Hg₃SSeTe (Imm2, no. 44), neutral Se-on-Te antisite defect (Se_{Te}), 30-atom cell, from the pure elements; PET-OMat-S (machine-learned potential); ΔE<sub>f</sub>: -0.11 eV
PbZrCa<sub>2</sub>O<sub>6</sub> (R3), neutral Pb self-interstitial, 40-atom host supercell, chemical potentials taken from the elemental phases; HSE; ΔE<sub>f</sub>: 4.71 eV
GaAuSe<sub>2</sub> (Pna2<sub>1</sub>), (010) facet, 4.3 Å thick film; HSE; calculated minimum direct energy gap: 2.849 eV
ZnLaCa (I4mm), (100) facet, 9.0 Å thick film; GGA-PBEsol; surface energy γ: 0.95 J m-2
BiHgRbBr<sub>6</sub> (P312), neutral Ar at an interstitial site, supercell size: 27 atoms; ωB97X; calculated largest eigenvalue gap in the neighborhood of the Fermi level: 8.000 eV; calculated HOMO-LUMO energy gap ΔE<sub>HL</sub>: 8.000 eV
Mn<sub>2</sub>NbHf (Fm-3m), (110) facet, 8.7 Å thick film; DFT-LDA; net magnetic moment μ: 0.40 μB per atom
GaAl4AsSb4 (Imm2), (100) surface, 4.3 Å film; HSEsol; calculated bandgap: 2.06 eV
ScHf5C6, (010) film, about 10 Å thick ({110} on the underlying cubic axes), with Ta for the outermost Hf; r²SCAN; DOS within ~0.2 eV of E<sub>F</sub>: 0.467 states/eV per atom